Calculated properties

CdHg2Se2Te (space group Imm2), on the lattice of CdPb2Se2Te
functional: DFT-PBEsol
average DOS within approximately ±0.2 eV of the Fermi level: 0.549 states/eV per atom

Zr2TiVSi4 (space group Pmm2), at 6 GPa
functional: DFT-PBEsol
average DOS within approximately ±0.2 eV of the Fermi level: 0.501 states/eV per atom

K₂LiFeH₆ (space group No. 123)
functional: DFT-PBEsol
average DOS within approximately ±0.2 eV of the Fermi level: 0.539 states/eV per atom
spin polarisation near the Fermi level: -81.17 %
maximum site-projected spin moment: 2.366 Bohr magnetons

AgNi₂Al (space group No. 156), (101̄0)-plane biaxial strain: -1.2%
functional: DFT-PBE
average DOS within approximately ±0.2 eV of the Fermi level: 0.956 states/eV per atom
⟨vF⟩: 2.539 10⁵ m/s
spin polarisation near the Fermi level: -35.29 %
maximum site-projected spin moment: 0.334 Bohr magnetons
ΔE vs. the undeformed cell: 2.674 meV atom⁻¹
⟨σ∥⟩ (tension positive): -2.555 GPa

Li₆CS (space group No. 187)
functional: DFT-PBEsol
average DOS within approximately ±0.2 eV of the Fermi level: 0.105 states/eV per atom

Cu2CoSn (space group Fm-3m), at 2 GPa
functional: DFT-PBEsol
average DOS within approximately ±0.2 eV of the Fermi level: 0.771 states/eV per atom
⟨vF⟩: 3.974 10⁵ m/s
spin polarisation near the Fermi level: -39.38 %
maximum site-projected spin moment: 0.759 Bohr magnetons

Ca₂MoFeSi₂ (space group No. 115), under 1.5 GPa pressure
functional: DFT-PBE
average DOS within approximately ±0.2 eV of the Fermi level: 0.616 states/eV per atom
spin polarisation near the Fermi level: 33.19 %
maximum site-projected spin moment: 2.301 Bohr magnetons

TiTaAl6 (space group C2/m)
functional: DFT (LDA)
average DOS within approximately ±0.2 eV of the Fermi level: 0.308 states/eV per atom

Sn₂SiGe₃ (space group No. 44), under biaxial strain of +1% in the (001) plane, other dimensions fixed
functional: DFT-PBEsol
average DOS within approximately ±0.2 eV of the Fermi level: 0.066 states/eV per atom
ΔE vs. the undeformed cell: 1.949 meV atom⁻¹
⟨σ∥⟩ (tension positive): 1.294 GPa

AgCu₃Ni₂Sn₂ (space group No. 38)
functional: DFT-PBE
average DOS within approximately ±0.2 eV of the Fermi level: 0.459 states/eV per atom

Ag₂PdGeO₄ (space group No. 119)
functional: DFT-PBEsol
average DOS within approximately ±0.2 eV of the Fermi level: 0.349 states/eV per atom

Ni₃Fe (space group No. 59), under biaxial strain of +3% in the (001) plane, other dimensions fixed
functional: DFT-PBE
average DOS within approximately ±0.2 eV of the Fermi level: 0.978 states/eV per atom
spin polarisation near the Fermi level: -66.71 %
maximum site-projected spin moment: 2.887 Bohr magnetons
⟨σ∥⟩ (tension positive): 11.27 GPa
observed: unstrained Fe0.25Ni0.75 (Pm-3m): ordered moment = 3.1 μB (single crystal, for Fe, 300 K, atomically ordered, neutron scattering)

VPtSSe₃ (space group No. 156), under +1.5% shear between [11̄00] and [0001]
functional: PBE+D3(BJ)
average DOS within approximately ±0.2 eV of the Fermi level: 0.461 states/eV per atom
spin polarisation near the Fermi level: 76.58 %
maximum site-projected spin moment: 1.265 Bohr magnetons
ΔE vs. the undeformed cell: 0.385 meV atom⁻¹
σ_shear: 0.411 GPa

TaWS₂Se₂ (space group No. 187)
functional: revTPSS
average DOS within approximately ±0.2 eV of the Fermi level: 0.455 states/eV per atom

BaCu (space group No. 194)
functional: PBE+SOC
average DOS within approximately ±0.2 eV of the Fermi level: 0.661 states/eV per atom

Ag₃Bi₂ (space group No. 164)
functional: PW91
average DOS within approximately ±0.2 eV of the Fermi level: 0.432 states/eV per atom